First-principles data

According to HSE06, Cl on O's site next to Ge on Al's site in α-Al2O3 in R-3c (charge +1, spin 1/2, about C1 symmetry, nucleus: O with 3 Al at 1.86 to 1.98 Å and 1 Ge at 1.95 Å, 1.95 Å from the atom with the most spin) (remark: this charge is never the stable one) has a ¹⁷O HFC principal value A_ii (lowest in magnitude) of -92.7 MHz, a ¹⁷O HFC principal value A_ii (second largest in magnitude) of -92.8 MHz, a ¹⁷O principal hyperfine coupling constant (largest in magnitude) of -152 MHz and a core contribution to the ¹⁷O Fermi contact term of 14.9 MHz. According to HSE06, Lu(Hf)-V(O) in monoclinic HfO2 (charge 0, spin 1/2, on the O site with 3 Hf at a mean 2.08 Å, about C1 symmetry, nucleus: O with 2 Hf at 2.02 to 2.04 Å and 1 Lu at 2.21 Å, 3.67 Å from the atom with the most spin) has a ¹⁷O HFC principal value A_ii (lowest in magnitude) of -6.18 MHz, a ¹⁷O HFC principal value A_ii (second largest in magnitude) of -6.36 MHz, a ¹⁷O principal hyperfine coupling constant (largest in magnitude) of -12.7 MHz and a core contribution to the ¹⁷O Fermi contact term of 1.54 MHz.